Simulation summary

According to B3LYP, FeAlN2O8 (C2) has a magnetic moment of 0.4 Bohr magnetons per atom.